Relaxed structures from a DFT study of these cases:
- a 2-atom Pd cluster on bare TiC(100)
- a single Pd adatom on bare TiC(100)
- a 3-atom Pd cluster on bare TiC(100)
- a 4-atom Pd cluster on bare TiC(100)
- a 5-atom Pd cluster on bare TiC(100)
- a 6-atom Pd cluster on bare TiC(100)

They can include metastable forms and reference structures, such as a clean host or a free molecule. Learned potentials proposed many of the starting structures, and made any amorphous part.

A slab (C52PdTi52), relaxed in r2SCAN+rVV10 with the first 52 atoms held:
105
Lattice="11.0156 0 0 0 11.0156 0 0 0 25" pbc="T T F"
C 0 0 2
Ti 2.118 0.424 2
C 4.237 0.847 2
Ti 6.355 1.271 2
C 8.474 1.695 2
Ti 10.592 2.118 2
C 1.695 2.542 2
Ti 3.813 2.966 2
C 5.932 3.389 2
Ti 8.05 3.813 2
C 10.168 4.237 2
Ti 1.271 4.66 2
C 3.389 5.084 2
Ti 5.508 5.508 2
C 7.626 5.932 2
Ti 9.745 6.355 2
C 0.847 6.779 2
Ti 2.966 7.202 2
C 5.084 7.626 2
Ti 7.202 8.05 2
C 9.321 8.474 2
Ti 0.424 8.897 2
C 2.542 9.321 2
Ti 4.66 9.745 2
C 6.779 10.168 2
Ti 8.897 10.592 2
Ti 0 0 4.16
C 2.118 0.424 4.16
Ti 4.237 0.847 4.16
C 6.355 1.271 4.16
Ti 8.474 1.695 4.16
C 10.592 2.118 4.16
Ti 1.695 2.542 4.16
C 3.813 2.966 4.16
Ti 5.932 3.389 4.16
C 8.05 3.813 4.16
Ti 10.168 4.237 4.16
C 1.271 4.66 4.16
Ti 3.389 5.084 4.16
C 5.508 5.508 4.16
Ti 7.626 5.932 4.16
C 9.745 6.355 4.16
Ti 0.847 6.779 4.16
C 2.966 7.202 4.16
Ti 5.084 7.626 4.16
C 7.202 8.05 4.16
Ti 9.321 8.474 4.16
C 0.424 8.897 4.16
Ti 2.542 9.321 4.16
C 4.66 9.745 4.16
Ti 6.779 10.168 4.16
C 8.897 10.592 4.16
C -0.001 0 6.316
Ti 2.119 0.422 6.293
C 4.238 0.847 6.316
Ti 6.355 1.27 6.293
C 8.473 1.694 6.316
Ti 10.59 2.117 6.295
C 1.696 2.538 6.32
Ti 3.814 2.964 6.295
C 5.932 3.389 6.316
Ti 8.049 3.813 6.293
C 10.164 4.236 6.32
Ti 1.271 4.66 6.32
C 3.394 5.085 6.32
Ti 5.509 5.508 6.293
C 7.626 5.932 6.316
Ti 9.743 6.357 6.294
C 0.846 6.784 6.32
Ti 2.967 7.204 6.294
C 5.084 7.627 6.316
Ti 7.202 8.051 6.293
C 9.32 8.474 6.316
Ti 0.423 8.898 6.293
C 2.542 9.322 6.316
Ti 4.661 9.745 6.293
C 6.779 10.168 6.315
Ti 8.896 10.591 6.293
Ti 4.243 0.845 8.394
Ti 8.472 1.689 8.394
Ti 1.701 2.513 8.407
Ti 5.934 3.385 8.395
Ti 10.139 4.231 8.407
C 1.27 4.661 8.433
Ti 3.418 5.09 8.407
Ti 7.624 5.936 8.395
Ti 0.842 6.808 8.407
Ti 5.086 7.632 8.394
Ti 9.315 8.475 8.395
Ti 2.546 9.323 8.395
Ti 6.779 10.168 8.395
Ti 11.011 11.014 8.395
C 2.119 0.423 8.5
C 6.357 1.269 8.502
C 10.586 2.107 8.506
C 3.824 2.96 8.506
C 8.05 3.812 8.5
C 5.508 5.509 8.5
C 9.734 6.36 8.507
C 2.971 7.213 8.507
C 7.201 8.051 8.502
C 0.423 8.897 8.5
C 4.662 9.746 8.502
C 8.895 10.59 8.502
Pd 1.275 4.652 10.384

A slab (C52PdTi52), relaxed in r2SCAN+rVV10 with the first 52 atoms held:
105
Lattice="11.0156 0 0 0 11.0156 0 0 0 25" pbc="T T F"
C 0 0 2
Ti 2.118 0.424 2
C 4.237 0.847 2
Ti 6.355 1.271 2
C 8.474 1.695 2
Ti 10.592 2.118 2
C 1.695 2.542 2
Ti 3.813 2.966 2
C 5.932 3.389 2
Ti 8.05 3.813 2
C 10.168 4.237 2
Ti 1.271 4.66 2
C 3.389 5.084 2
Ti 5.508 5.508 2
C 7.626 5.932 2
Ti 9.745 6.355 2
C 0.847 6.779 2
Ti 2.966 7.202 2
C 5.084 7.626 2
Ti 7.202 8.05 2
C 9.321 8.474 2
Ti 0.424 8.897 2
C 2.542 9.321 2
Ti 4.66 9.745 2
C 6.779 10.168 2
Ti 8.897 10.592 2
Ti 0 0 4.16
C 2.118 0.424 4.16
Ti 4.237 0.847 4.16
C 6.355 1.271 4.16
Ti 8.474 1.695 4.16
C 10.592 2.118 4.16
Ti 1.695 2.542 4.16
C 3.813 2.966 4.16
Ti 5.932 3.389 4.16
C 8.05 3.813 4.16
Ti 10.168 4.237 4.16
C 1.271 4.66 4.16
Ti 3.389 5.084 4.16
C 5.508 5.508 4.16
Ti 7.626 5.932 4.16
C 9.745 6.355 4.16
Ti 0.847 6.779 4.16
C 2.966 7.202 4.16
Ti 5.084 7.626 4.16
C 7.202 8.05 4.16
Ti 9.321 8.474 4.16
C 0.424 8.897 4.16
Ti 2.542 9.321 4.16
C 4.66 9.745 4.16
Ti 6.779 10.168 4.16
C 8.897 10.592 4.16
C 0.001 -0.001 6.318
Ti 2.117 0.423 6.295
C 4.232 0.846 6.323
Ti 6.355 1.271 6.324
C 8.478 1.696 6.322
Ti 10.593 2.119 6.295
C 1.694 2.543 6.318
Ti 3.812 2.968 6.297
C 5.93 3.394 6.322
Ti 8.052 3.814 6.297
C 10.168 4.238 6.318
Ti 1.271 4.662 6.295
C 3.388 5.084 6.318
Ti 5.507 5.509 6.295
C 7.627 5.932 6.318
Ti 9.746 6.356 6.295
C 0.847 6.779 6.317
Ti 2.965 7.202 6.295
C 5.083 7.625 6.318
Ti 7.203 8.049 6.295
C 9.322 8.474 6.318
Ti 0.424 8.896 6.295
C 2.542 9.32 6.318
Ti 4.658 9.743 6.297
C 6.78 10.164 6.323
Ti 8.899 10.59 6.297
Ti 4.207 0.841 8.408
C 6.355 1.27 8.432
Ti 8.504 1.701 8.409
Ti 1.692 2.547 8.397
Ti 5.925 3.419 8.409
Ti 10.171 4.243 8.396
Ti 3.383 5.087 8.396
Ti 7.631 5.934 8.397
Ti 0.847 6.779 8.397
Ti 5.079 7.623 8.397
Ti 9.327 8.471 8.396
Ti 2.54 9.315 8.396
Ti 6.785 10.138 8.408
Ti 0.003 11.011 8.397
C 2.118 0.423 8.499
C 10.592 2.119 8.499
C 3.802 2.971 8.506
C 8.056 3.825 8.506
C 1.269 4.662 8.501
C 5.507 5.508 8.499
C 9.746 6.357 8.501
C 2.964 7.2 8.501
C 7.203 8.05 8.498
C 0.426 8.895 8.501
C 4.655 9.733 8.506
C 8.909 10.586 8.506
Pd 6.366 1.284 10.381

A slab (C52PdTi52), relaxed in RPBE with the first 52 atoms held:
105
Lattice="11.0156 0 0 0 11.0156 0 0 0 25" pbc="T T F"
C 0 0 2
Ti 2.118 0.424 2
C 4.237 0.847 2
Ti 6.355 1.271 2
C 8.474 1.695 2
Ti 10.592 2.118 2
C 1.695 2.542 2
Ti 3.813 2.966 2
C 5.932 3.389 2
Ti 8.05 3.813 2
C 10.168 4.237 2
Ti 1.271 4.66 2
C 3.389 5.084 2
Ti 5.508 5.508 2
C 7.626 5.932 2
Ti 9.745 6.355 2
C 0.847 6.779 2
Ti 2.966 7.202 2
C 5.084 7.626 2
Ti 7.202 8.05 2
C 9.321 8.474 2
Ti 0.424 8.897 2
C 2.542 9.321 2
Ti 4.66 9.745 2
C 6.779 10.168 2
Ti 8.897 10.592 2
Ti 0 0 4.16
C 2.118 0.424 4.16
Ti 4.237 0.847 4.16
C 6.355 1.271 4.16
Ti 8.474 1.695 4.16
C 10.592 2.118 4.16
Ti 1.695 2.542 4.16
C 3.813 2.966 4.16
Ti 5.932 3.389 4.16
C 8.05 3.813 4.16
Ti 10.168 4.237 4.16
C 1.271 4.66 4.16
Ti 3.389 5.084 4.16
C 5.508 5.508 4.16
Ti 7.626 5.932 4.16
C 9.745 6.355 4.16
Ti 0.847 6.779 4.16
C 2.966 7.202 4.16
Ti 5.084 7.626 4.16
C 7.202 8.05 4.16
Ti 9.321 8.474 4.16
C 0.424 8.897 4.16
Ti 2.542 9.321 4.16
C 4.66 9.745 4.16
Ti 6.779 10.168 4.16
C 8.897 10.592 4.16
C 0.001 -0.001 6.346
Ti 2.117 0.423 6.32
Ti 6.355 1.271 6.349
Ti 10.594 2.119 6.32
C 1.694 2.543 6.346
Ti 3.812 2.967 6.323
Ti 8.052 3.814 6.323
C 10.169 4.238 6.346
Ti 1.271 4.662 6.32
C 3.388 5.085 6.346
Ti 5.507 5.509 6.32
C 7.627 5.932 6.346
Ti 9.746 6.355 6.32
C 0.847 6.779 6.346
Ti 2.965 7.202 6.32
C 5.083 7.625 6.346
Ti 7.203 8.048 6.32
C 9.322 8.473 6.346
Ti 0.424 8.896 6.32
C 2.542 9.32 6.346
Ti 4.659 9.744 6.323
Ti 8.898 10.59 6.323
C 4.234 0.846 6.353
C 8.476 1.696 6.353
C 5.931 3.392 6.353
C 6.78 10.165 6.353
Ti 1.692 2.547 8.449
Ti 10.171 4.243 8.448
Ti 3.384 5.087 8.448
Ti 7.631 5.934 8.449
Ti 5.08 7.623 8.449
Ti 9.327 8.471 8.448
Ti 2.539 9.315 8.448
Ti 0.003 11.011 8.449
Ti 4.206 0.841 8.463
C 6.355 1.27 8.523
Ti 8.504 1.7 8.464
Ti 5.926 3.42 8.463
Ti 0.847 6.779 8.45
Ti 6.785 10.138 8.464
C 2.117 0.422 8.572
C 10.593 2.119 8.572
C 3.802 2.971 8.577
C 8.056 3.824 8.577
C 1.269 4.662 8.574
C 5.507 5.509 8.571
C 9.746 6.357 8.574
C 2.964 7.201 8.574
C 7.204 8.049 8.572
C 0.425 8.895 8.574
C 4.655 9.734 8.578
C 8.908 10.586 8.578
Pd 6.359 1.285 10.504

A slab (C52PdTi52), relaxed in PBEsol with the first 52 atoms held:
105
Lattice="11.0156 0 0 0 11.0156 0 0 0 25" pbc="T T F"
C 0 0 2
Ti 2.118 0.424 2
C 4.237 0.847 2
Ti 6.355 1.271 2
C 8.474 1.695 2
Ti 10.592 2.118 2
C 1.695 2.542 2
Ti 3.813 2.966 2
C 5.932 3.389 2
Ti 8.05 3.813 2
C 10.168 4.237 2
Ti 1.271 4.66 2
C 3.389 5.084 2
Ti 5.508 5.508 2
C 7.626 5.932 2
Ti 9.745 6.355 2
C 0.847 6.779 2
Ti 2.966 7.202 2
C 5.084 7.626 2
Ti 7.202 8.05 2
C 9.321 8.474 2
Ti 0.424 8.897 2
C 2.542 9.321 2
Ti 4.66 9.745 2
C 6.779 10.168 2
Ti 8.897 10.592 2
Ti 0 0 4.16
C 2.118 0.424 4.16
Ti 4.237 0.847 4.16
C 6.355 1.271 4.16
Ti 8.474 1.695 4.16
C 10.592 2.118 4.16
Ti 1.695 2.542 4.16
C 3.813 2.966 4.16
Ti 5.932 3.389 4.16
C 8.05 3.813 4.16
Ti 10.168 4.237 4.16
C 1.271 4.66 4.16
Ti 3.389 5.084 4.16
C 5.508 5.508 4.16
Ti 7.626 5.932 4.16
C 9.745 6.355 4.16
Ti 0.847 6.779 4.16
C 2.966 7.202 4.16
Ti 5.084 7.626 4.16
C 7.202 8.05 4.16
Ti 9.321 8.474 4.16
C 0.424 8.897 4.16
Ti 2.542 9.321 4.16
C 4.66 9.745 4.16
Ti 6.779 10.168 4.16
C 8.897 10.592 4.16
C 0.001 -0.001 6.293
Ti 2.116 0.423 6.272
C 4.232 0.846 6.298
Ti 6.355 1.271 6.298
C 8.478 1.696 6.298
Ti 10.594 2.119 6.272
C 1.694 2.543 6.293
Ti 3.812 2.968 6.274
C 5.93 3.394 6.298
Ti 8.052 3.814 6.275
C 10.168 4.238 6.292
Ti 1.271 4.662 6.272
C 3.388 5.084 6.292
Ti 5.507 5.51 6.272
C 7.627 5.932 6.293
Ti 9.746 6.355 6.272
C 0.847 6.779 6.292
Ti 2.965 7.202 6.272
C 5.083 7.625 6.293
Ti 7.203 8.048 6.272
C 9.322 8.473 6.292
Ti 0.424 8.896 6.272
C 2.542 9.32 6.292
Ti 4.658 9.743 6.274
C 6.78 10.164 6.298
Ti 8.899 10.59 6.274
Ti 4.206 0.841 8.364
C 6.355 1.271 8.395
Ti 8.505 1.701 8.364
Ti 1.692 2.547 8.352
Ti 5.926 3.42 8.365
Ti 10.171 4.243 8.351
Ti 3.384 5.087 8.351
Ti 7.631 5.934 8.352
Ti 0.847 6.779 8.353
Ti 5.079 7.623 8.352
Ti 9.327 8.471 8.351
Ti 2.539 9.315 8.351
Ti 6.785 10.137 8.364
Ti 0.003 11.011 8.352
C 2.117 0.422 8.461
C 10.593 2.12 8.461
C 3.802 2.971 8.471
C 8.056 3.824 8.471
C 1.269 4.662 8.463
C 5.506 5.509 8.461
C 9.747 6.357 8.463
C 2.964 7.2 8.463
C 7.204 8.049 8.461
C 0.426 8.895 8.463
C 4.655 9.734 8.47
C 8.908 10.586 8.47
Pd 6.362 1.278 10.322

A slab (C52Pd2Ti52), relaxed in r2SCAN+rVV10 with the first 52 atoms held:
106
Lattice="11.0156 0 0 0 11.0156 0 0 0 25" pbc="T T F"
C 0 0 2
Ti 2.118 0.424 2
C 4.237 0.847 2
Ti 6.355 1.271 2
C 8.474 1.695 2
Ti 10.592 2.118 2
C 1.695 2.542 2
Ti 3.813 2.966 2
C 5.932 3.389 2
Ti 8.05 3.813 2
C 10.168 4.237 2
Ti 1.271 4.66 2
C 3.389 5.084 2
Ti 5.508 5.508 2
C 7.626 5.932 2
Ti 9.745 6.355 2
C 0.847 6.779 2
Ti 2.966 7.202 2
C 5.084 7.626 2
Ti 7.202 8.05 2
C 9.321 8.474 2
Ti 0.424 8.897 2
C 2.542 9.321 2
Ti 4.66 9.745 2
C 6.779 10.168 2
Ti 8.897 10.592 2
Ti 0 0 4.16
C 2.118 0.424 4.16
Ti 4.237 0.847 4.16
C 6.355 1.271 4.16
Ti 8.474 1.695 4.16
C 10.592 2.118 4.16
Ti 1.695 2.542 4.16
C 3.813 2.966 4.16
Ti 5.932 3.389 4.16
C 8.05 3.813 4.16
Ti 10.168 4.237 4.16
C 1.271 4.66 4.16
Ti 3.389 5.084 4.16
C 5.508 5.508 4.16
Ti 7.626 5.932 4.16
C 9.745 6.355 4.16
Ti 0.847 6.779 4.16
C 2.966 7.202 4.16
Ti 5.084 7.626 4.16
C 7.202 8.05 4.16
Ti 9.321 8.474 4.16
C 0.424 8.897 4.16
Ti 2.542 9.321 4.16
C 4.66 9.745 4.16
Ti 6.779 10.168 4.16
C 8.897 10.592 4.16
C 11.013 0.001 6.315
Ti 2.118 0.424 6.29
C 4.239 0.847 6.315
Ti 6.357 1.27 6.29
C 8.474 1.694 6.314
Ti 10.59 2.117 6.292
C 1.696 2.538 6.321
Ti 3.816 2.963 6.291
C 5.934 3.388 6.314
Ti 8.049 3.812 6.29
C 10.165 4.235 6.32
Ti 1.271 4.661 6.319
C 3.395 5.08 6.321
Ti 5.511 5.506 6.291
C 7.626 5.932 6.314
Ti 9.741 6.357 6.291
C 0.841 6.783 6.321
Ti 2.966 7.202 6.319
C 5.088 7.628 6.32
Ti 7.203 8.052 6.29
C 9.319 8.475 6.314
Ti 0.421 8.9 6.292
C 2.541 9.325 6.321
Ti 4.662 9.746 6.292
C 6.778 10.169 6.314
Ti 8.896 10.593 6.29
Ti 11.005 0 8.393
Ti 4.247 0.848 8.393
Ti 8.472 1.689 8.393
Ti 1.697 2.509 8.402
Ti 5.942 3.381 8.392
Ti 10.136 4.225 8.401
C 1.261 4.645 8.449
Ti 3.434 5.056 8.416
Ti 7.626 5.932 8.392
Ti 0.803 6.808 8.416
C 2.975 7.218 8.45
Ti 5.117 7.638 8.401
Ti 9.311 8.482 8.392
Ti 2.54 9.354 8.402
Ti 6.781 10.174 8.393
C 2.118 0.424 8.497
C 6.359 1.271 8.502
C 10.586 2.108 8.51
C 3.826 2.959 8.502
C 8.052 3.81 8.499
C 5.519 5.501 8.502
C 9.733 6.362 8.502
C 7.201 8.053 8.499
C 0.411 8.903 8.502
C 4.665 9.755 8.51
C 8.893 10.592 8.502
Pd 1.356 4.774 10.401
Pd 2.882 7.077 10.4

A slab (C52Pd2Ti52), relaxed in RPBE with the first 52 atoms held:
106
Lattice="11.0156 0 0 0 11.0156 0 0 0 25" pbc="T T F"
C 0 0 2
Ti 2.118 0.424 2
C 4.237 0.847 2
Ti 6.355 1.271 2
C 8.474 1.695 2
Ti 10.592 2.118 2
C 1.695 2.542 2
Ti 3.813 2.966 2
C 5.932 3.389 2
Ti 8.05 3.813 2
C 10.168 4.237 2
Ti 1.271 4.66 2
C 3.389 5.084 2
Ti 5.508 5.508 2
C 7.626 5.932 2
Ti 9.745 6.355 2
C 0.847 6.779 2
Ti 2.966 7.202 2
C 5.084 7.626 2
Ti 7.202 8.05 2
C 9.321 8.474 2
Ti 0.424 8.897 2
C 2.542 9.321 2
Ti 4.66 9.745 2
C 6.779 10.168 2
Ti 8.897 10.592 2
Ti 0 0 4.16
C 2.118 0.424 4.16
Ti 4.237 0.847 4.16
C 6.355 1.271 4.16
Ti 8.474 1.695 4.16
C 10.592 2.118 4.16
Ti 1.695 2.542 4.16
C 3.813 2.966 4.16
Ti 5.932 3.389 4.16
C 8.05 3.813 4.16
Ti 10.168 4.237 4.16
C 1.271 4.66 4.16
Ti 3.389 5.084 4.16
C 5.508 5.508 4.16
Ti 7.626 5.932 4.16
C 9.745 6.355 4.16
Ti 0.847 6.779 4.16
C 2.966 7.202 4.16
Ti 5.084 7.626 4.16
C 7.202 8.05 4.16
Ti 9.321 8.474 4.16
C 0.424 8.897 4.16
Ti 2.542 9.321 4.16
C 4.66 9.745 4.16
Ti 6.779 10.168 4.16
C 8.897 10.592 4.16
C 11.013 0 6.343
Ti 2.118 0.424 6.316
C 4.239 0.847 6.343
Ti 6.357 1.27 6.317
C 8.474 1.694 6.343
Ti 10.59 2.117 6.318
Ti 3.816 2.963 6.318
C 5.934 3.388 6.343
Ti 8.049 3.811 6.316
Ti 1.271 4.661 6.349
Ti 5.51 5.506 6.318
C 7.626 5.932 6.343
Ti 9.742 6.357 6.318
Ti 2.966 7.202 6.349
Ti 7.203 8.052 6.316
C 9.319 8.475 6.343
Ti 0.421 8.9 6.319
Ti 4.663 9.746 6.318
C 6.779 10.169 6.343
Ti 8.896 10.593 6.317
C 1.696 2.539 6.351
C 10.166 4.236 6.35
C 3.393 5.082 6.355
C 0.843 6.781 6.355
C 5.087 7.627 6.35
C 2.541 9.324 6.351
Ti 11.005 0 8.445
Ti 4.247 0.847 8.445
Ti 8.471 1.689 8.446
Ti 5.942 3.381 8.444
Ti 7.626 5.932 8.444
Ti 9.31 8.482 8.444
Ti 6.781 10.174 8.447
Ti 1.697 2.507 8.456
Ti 10.134 4.225 8.454
C 1.261 4.645 8.536
Ti 3.434 5.055 8.477
Ti 0.803 6.808 8.477
C 2.975 7.218 8.537
Ti 5.119 7.638 8.454
Ti 2.54 9.355 8.456
C 2.118 0.424 8.568
C 6.359 1.27 8.574
C 10.586 2.108 8.582
C 3.827 2.957 8.574
C 8.05 3.81 8.571
C 5.521 5.501 8.574
C 9.731 6.362 8.574
C 7.202 8.053 8.571
C 0.41 8.906 8.574
C 4.667 9.755 8.582
C 8.893 10.593 8.574
Pd 1.339 4.753 10.52
Pd 2.899 7.104 10.52

A slab (C52Pd2Ti52), relaxed in PBEsol with the first 52 atoms held:
106
Lattice="11.0156 0 0 0 11.0156 0 0 0 25" pbc="T T F"
C 0 0 2
Ti 2.118 0.424 2
C 4.237 0.847 2
Ti 6.355 1.271 2
C 8.474 1.695 2
Ti 10.592 2.118 2
C 1.695 2.542 2
Ti 3.813 2.966 2
C 5.932 3.389 2
Ti 8.05 3.813 2
C 10.168 4.237 2
Ti 1.271 4.66 2
C 3.389 5.084 2
Ti 5.508 5.508 2
C 7.626 5.932 2
Ti 9.745 6.355 2
C 0.847 6.779 2
Ti 2.966 7.202 2
C 5.084 7.626 2
Ti 7.202 8.05 2
C 9.321 8.474 2
Ti 0.424 8.897 2
C 2.542 9.321 2
Ti 4.66 9.745 2
C 6.779 10.168 2
Ti 8.897 10.592 2
Ti 0 0 4.16
C 2.118 0.424 4.16
Ti 4.237 0.847 4.16
C 6.355 1.271 4.16
Ti 8.474 1.695 4.16
C 10.592 2.118 4.16
Ti 1.695 2.542 4.16
C 3.813 2.966 4.16
Ti 5.932 3.389 4.16
C 8.05 3.813 4.16
Ti 10.168 4.237 4.16
C 1.271 4.66 4.16
Ti 3.389 5.084 4.16
C 5.508 5.508 4.16
Ti 7.626 5.932 4.16
C 9.745 6.355 4.16
Ti 0.847 6.779 4.16
C 2.966 7.202 4.16
Ti 5.084 7.626 4.16
C 7.202 8.05 4.16
Ti 9.321 8.474 4.16
C 0.424 8.897 4.16
Ti 2.542 9.321 4.16
C 4.66 9.745 4.16
Ti 6.779 10.168 4.16
C 8.897 10.592 4.16
C 11.013 0.001 6.291
Ti 2.118 0.424 6.268
C 4.239 0.847 6.291
Ti 6.357 1.269 6.268
C 8.474 1.694 6.29
Ti 10.589 2.118 6.27
C 1.696 2.538 6.297
Ti 3.816 2.962 6.269
C 5.934 3.387 6.29
Ti 8.049 3.811 6.268
C 10.165 4.236 6.296
Ti 1.27 4.66 6.296
C 3.395 5.08 6.297
Ti 5.511 5.505 6.269
C 7.626 5.932 6.29
Ti 9.741 6.358 6.269
C 0.842 6.782 6.298
Ti 2.966 7.202 6.296
C 5.088 7.627 6.296
Ti 7.203 8.052 6.268
C 9.318 8.476 6.29
Ti 0.421 8.901 6.269
C 2.541 9.325 6.297
Ti 4.663 9.745 6.27
C 6.779 10.169 6.29
Ti 8.896 10.594 6.268
Ti 11.005 0.001 8.35
Ti 4.247 0.847 8.35
Ti 5.942 3.38 8.349
Ti 7.626 5.932 8.35
Ti 9.311 8.482 8.349
Ti 8.472 1.689 8.351
Ti 1.697 2.509 8.36
Ti 10.134 4.226 8.358
C 1.261 4.645 8.411
Ti 3.436 5.054 8.373
Ti 0.801 6.809 8.373
C 2.976 7.218 8.412
Ti 5.118 7.637 8.358
Ti 2.54 9.354 8.36
Ti 6.781 10.174 8.351
C 2.118 0.424 8.457
C 6.359 1.27 8.461
C 10.586 2.109 8.47
C 3.827 2.957 8.462
C 8.051 3.81 8.458
C 5.521 5.501 8.461
C 9.732 6.362 8.461
C 7.202 8.053 8.458
C 0.41 8.905 8.462
C 4.666 9.754 8.47
C 8.893 10.593 8.461
Pd 1.362 4.786 10.341
Pd 2.876 7.069 10.341

A slab (C52Pd3Ti52), relaxed in r2SCAN+rVV10 with the first 52 atoms held:
107
Lattice="11.0156 0 0 0 11.0156 0 0 0 25" pbc="T T F"
C 0 0 2
Ti 2.118 0.424 2
C 4.237 0.847 2
Ti 6.355 1.271 2
C 8.474 1.695 2
Ti 10.592 2.118 2
C 1.695 2.542 2
Ti 3.813 2.966 2
C 5.932 3.389 2
Ti 8.05 3.813 2
C 10.168 4.237 2
Ti 1.271 4.66 2
C 3.389 5.084 2
Ti 5.508 5.508 2
C 7.626 5.932 2
Ti 9.745 6.355 2
C 0.847 6.779 2
Ti 2.966 7.202 2
C 5.084 7.626 2
Ti 7.202 8.05 2
C 9.321 8.474 2
Ti 0.424 8.897 2
C 2.542 9.321 2
Ti 4.66 9.745 2
C 6.779 10.168 2
Ti 8.897 10.592 2
Ti 0 0 4.16
C 2.118 0.424 4.16
Ti 4.237 0.847 4.16
C 6.355 1.271 4.16
Ti 8.474 1.695 4.16
C 10.592 2.118 4.16
Ti 1.695 2.542 4.16
C 3.813 2.966 4.16
Ti 5.932 3.389 4.16
C 8.05 3.813 4.16
Ti 10.168 4.237 4.16
C 1.271 4.66 4.16
Ti 3.389 5.084 4.16
C 5.508 5.508 4.16
Ti 7.626 5.932 4.16
C 9.745 6.355 4.16
Ti 0.847 6.779 4.16
C 2.966 7.202 4.16
Ti 5.084 7.626 4.16
C 7.202 8.05 4.16
Ti 9.321 8.474 4.16
C 0.424 8.897 4.16
Ti 2.542 9.321 4.16
C 4.66 9.745 4.16
Ti 6.779 10.168 4.16
C 8.897 10.592 4.16
C 0.002 -0.001 6.314
Ti 2.115 0.424 6.29
C 4.232 0.85 6.322
Ti 6.355 1.271 6.321
C 8.479 1.692 6.322
Ti 10.595 2.118 6.29
C 1.692 2.543 6.314
Ti 3.808 2.97 6.29
C 5.926 3.393 6.323
Ti 8.05 3.812 6.32
C 10.171 4.239 6.321
Ti 1.27 4.663 6.289
C 3.385 5.086 6.315
Ti 5.505 5.51 6.291
C 7.627 5.935 6.322
Ti 9.747 6.354 6.291
C 0.847 6.779 6.315
Ti 2.963 7.203 6.291
C 5.083 7.623 6.322
Ti 7.205 8.047 6.291
C 9.325 8.472 6.315
Ti 0.425 8.895 6.289
C 2.539 9.319 6.321
Ti 4.661 9.746 6.32
C 6.785 10.165 6.323
Ti 8.903 10.588 6.29
Ti 4.184 0.871 8.412
Ti 8.526 1.671 8.412
Ti 1.686 2.548 8.39
Ti 5.887 3.425 8.414
Ti 10.198 4.25 8.4
Ti 3.373 5.091 8.392
Ti 7.632 5.96 8.4
Ti 0.847 6.779 8.393
Ti 5.079 7.598 8.4
Ti 9.338 8.467 8.392
Ti 2.513 9.308 8.4
Ti 6.823 10.133 8.414
Ti 0.009 11.01 8.39
C 2.11 0.428 8.499
C 6.355 1.271 8.461
C 10.601 2.114 8.499
C 3.797 2.975 8.495
C 8.064 3.833 8.461
C 1.267 4.662 8.499
C 5.496 5.513 8.499
C 9.752 6.362 8.51
C 2.958 7.195 8.51
C 7.215 8.044 8.499
C 0.427 8.896 8.499
C 4.646 9.724 8.461
C 8.914 10.583 8.495
Pd 6.355 1.271 10.417
Pd 7.87 3.552 10.404
Pd 4.84 10.006 10.404

A slab (C52Pd3Ti52), relaxed in r2SCAN+rVV10 with the first 52 atoms held:
107
Lattice="11.0156 0 0 0 11.0156 0 0 0 25" pbc="T T F"
C 0 0 2
Ti 2.118 0.424 2
C 4.237 0.847 2
Ti 6.355 1.271 2
C 8.474 1.695 2
Ti 10.592 2.118 2
C 1.695 2.542 2
Ti 3.813 2.966 2
C 5.932 3.389 2
Ti 8.05 3.813 2
C 10.168 4.237 2
Ti 1.271 4.66 2
C 3.389 5.084 2
Ti 5.508 5.508 2
C 7.626 5.932 2
Ti 9.745 6.355 2
C 0.847 6.779 2
Ti 2.966 7.202 2
C 5.084 7.626 2
Ti 7.202 8.05 2
C 9.321 8.474 2
Ti 0.424 8.897 2
C 2.542 9.321 2
Ti 4.66 9.745 2
C 6.779 10.168 2
Ti 8.897 10.592 2
Ti 0 0 4.16
C 2.118 0.424 4.16
Ti 4.237 0.847 4.16
C 6.355 1.271 4.16
Ti 8.474 1.695 4.16
C 10.592 2.118 4.16
Ti 1.695 2.542 4.16
C 3.813 2.966 4.16
Ti 5.932 3.389 4.16
C 8.05 3.813 4.16
Ti 10.168 4.237 4.16
C 1.271 4.66 4.16
Ti 3.389 5.084 4.16
C 5.508 5.508 4.16
Ti 7.626 5.932 4.16
C 9.745 6.355 4.16
Ti 0.847 6.779 4.16
C 2.966 7.202 4.16
Ti 5.084 7.626 4.16
C 7.202 8.05 4.16
Ti 9.321 8.474 4.16
C 0.424 8.897 4.16
Ti 2.542 9.321 4.16
C 4.66 9.745 4.16
Ti 6.779 10.168 4.16
C 8.897 10.592 4.16
C 0.002 0 6.313
Ti 2.119 0.422 6.288
C 4.236 0.845 6.313
Ti 6.353 1.268 6.289
C 8.475 1.691 6.319
Ti 10.595 2.114 6.29
C 1.696 2.54 6.313
Ti 3.811 2.962 6.289
C 5.929 3.384 6.32
Ti 8.05 3.812 6.317
C 10.174 4.233 6.321
Ti 1.273 4.658 6.29
C 3.386 5.083 6.32
Ti 5.506 5.508 6.314
C 7.625 5.937 6.319
Ti 9.748 6.356 6.315
C 0.851 6.781 6.32
Ti 2.965 7.205 6.29
C 5.081 7.631 6.318
Ti 7.201 8.056 6.288
C 9.321 8.479 6.318
Ti 0.425 8.899 6.29
C 2.54 9.322 6.313
Ti 4.658 9.746 6.288
C 6.777 10.169 6.312
Ti 8.899 10.592 6.287
Ti 0.011 0 8.391
Ti 4.229 0.837 8.39
Ti 8.482 1.657 8.396
Ti 1.703 2.528 8.39
Ti 5.899 3.341 8.411
Ti 10.216 4.205 8.412
Ti 3.364 5.08 8.403
C 5.491 5.519 8.446
Ti 7.617 5.977 8.416
C 9.755 6.374 8.447
Ti 0.873 6.795 8.403
Ti 5.068 7.663 8.399
Ti 9.323 8.512 8.399
Ti 2.538 9.327 8.391
Ti 6.772 10.17 8.389
C 2.12 0.421 8.501
C 6.348 1.259 8.504
C 10.605 2.111 8.505
C 3.809 2.952 8.501
C 8.056 3.79 8.463
C 1.281 4.653 8.499
C 2.956 7.21 8.506
C 7.197 8.068 8.5
C 0.427 8.909 8.508
C 4.656 9.745 8.499
C 8.899 10.594 8.497
Pd 8.025 3.946 10.418
Pd 5.682 5.417 10.401
Pd 9.617 6.207 10.402
